Calculated properties

Formula & Case & Theory & Remark & E$_{diss}$ at 0 K [eV] \\
\hline
gas-phase dissociation Fe(acac)3⁻ → Fe(acac)2⁻ + acac & acac: acetylacetonato & ωB97M-V//ωB97X-D3(BJ) & not checked against measurements; spin-contaminated & 3.98 \\
gas-phase dissociation Ti(CH2Ph)Cl3⁺ → Ti(CH2Ph)Cl2 + Cl⁺ & - & ωB97M-V//ωB97X-D3(BJ) & not checked against measurements & 8.50 \\
gas-phase dissociation FeCpEt(CO)2⁻ → FeCpEt(CO)⁻ (rearranged) + CO & - & ωB97M-V//ωB97X-D3(BJ) & not checked against measurements; the double hybrid and the other functionals disagree & 0.42 \\
the gas-phase dissociation W(O)Et4⁻ → W(O)Et3 + C2H5⁻ & - & ωB97M-V//ωB97X-D3(BJ) & not checked against measurements & 3.92 \\
the gas-phase dissociation Ni(Me-amd)2⁻ → Ni(Me-amd)⁻ (rearranged) + Me-amd & Me-amd: N,N'-dimethylacetamidinato & ωB97M-V//ωB97X-D3(BJ) & not checked against measurements; spin-contaminated; lacks the spin-orbit correction & 3.42 \\
gas-phase dissociation LaH(OiPr)2⁺ (rearranged) → LaH(OiPr) + OiPr⁺ (rearranged) & - & ωB97M-V//ωB97X-D3(BJ) & not checked against measurements & 3.72 \\
gas-phase dissociation MgCpPh⁺ → MgCp + Ph⁺ & - & ωB97M-V//ωB97X-D3(BJ) & not checked against measurements & 3.56 \\
gas-phase dissociation TeMe(NiPr2)⁻ (in loosely held pieces) → TeMe⁻ + NiPr2 & - & ωB97M-V//ωB97X-D3(BJ) & not checked against measurements & 0.43 \\
gas-phase dissociation LaCl2(NHtBu)⁻ → LaCl2 + NHtBu⁻ & - & ωB97M-V//ωB97X-D3(BJ) & not checked against measurements & 4.22 \\
the gas-phase dissociation CoCp(CO)(NMe3)⁺ → CoCp(NMe3) + CO⁺ & - & ωB97M-V//ωB97X-D3(BJ) & not checked against measurements; the double hybrid and the other functionals disagree & 9.59 \\
the gas-phase dissociation Y(NCO)3⁻ → Y(NCO)2⁻ + NCO & - & ωB97M-V//ωB97X-D3(BJ) & not checked against measurements & 5.25 \\
gas-phase dissociation As(NH2)(NHtBu)2⁺ → As(NHtBu)2 + NH2⁺ & - & ωB97M-V//ωB97X-D3(BJ) & not checked against measurements & 6.70 \\
gas-phase dissociation GaCl2(hfac)⁻ → GaCl2 + hfac⁻ & hfac: hexafluoroacetylacetonato & ωB97M-V//ωB97X-D3(BJ) & not checked against measurements & 3.11 \\
gas-phase dissociation Ru(NMe2)3⁺ → Ru(NMe2)2 + NMe2⁺ (rearranged) & - & ωB97M-V//ωB97X-D3(BJ) & not checked against measurements & 2.25 \\
gas-phase dissociation LaH(NEtMe)2⁻ → La(NEtMe)2⁻ + H & - & ωB97M-V//ωB97X-D3(BJ) & not checked against measurements & 2.76 \\
the gas-phase dissociation Fe(NO)2⁻ → Fe(NO) + NO⁻ & - & ωB97M-V//ωB97X-D3(BJ) & not checked against measurements; spin-contaminated; a ground state's spin is unsure & 4.02 \\